crystal, symmetry, method, max. long-lived d moment (PM state) [μ_B], instantaneous d-shell moment (maximum over sites) [μ_B]
IrLa2O2P2Rh, P-4m2, PBEsol+DMFT, 0.163, 1.196